Calculated properties

Task: estimate the GFN1-xTB (tight binding) result for ZrTi3O8 (No. 115) (+1.2% equibiaxial strain in (001)).
Answer: mean atomic volume 11.0 Å3/atom

Task: estimate the GGA-PBE result for ZrS2 (Fm-3m).
Answer: mean atomic volume 20.4 Å3/atom

Task: estimate the PET-OMAD-S (machine-learned potential) result for In2Al3NAs4 (No. 160).
Answer: mean atomic volume 22.2 Å3/atom

Q: What does r2SCAN+rVV10 give for In2AlN3 (No. 156)?
A: The mean atomic volume is 13.7 Å3/atom.